Task: estimate the harmonic transition-state theory on optB88-vdW//rev-vdW-DF2 result for the reaction SiCl3* → SiCl2* + Cl* on Mo/Si-terminated tetragonal MoSi2(110) (remark: the same calculation in rev-vdW-DF2 missed its lab check on barriers).
Answer: log10(k$_1$/s⁻¹), forward step, T = 200 °C 12.9, log10(k$_1$/s⁻¹), forward step, T = 300 °C 13.0, log10(k$_1$/s⁻¹), forward step, T = 400 °C 13.0 and log₁₀(k_−1/s⁻¹), reverse step, per site with θ = 1 for each reacting adsorbate, T = 300 °C 11.5

Task: estimate the r2SCAN+rVV10 result for the band of the symmetric C-H stretch of CH3 bonded to N (4 modes per cell) at the reacting site after the step Si-H* + HfCp(NMe2)3 → Si-Hf(C5H5)(NMe2)2* + HNMe2 on Si(100)-(2×1), with one H on each dimer atom (1.2 nm² cell) (remark: the product may have lower forms).
Answer: position of the band's lowest-lying mode in the harmonic approximation 2919 cm-1, upper end of the band's harmonic frequency range 2946 cm-1, harmonic wavenumber for polarization perpendicular to the surface 2943 cm-1 and band position (harmonic, electric vector parallel to the surface) 2935 cm-1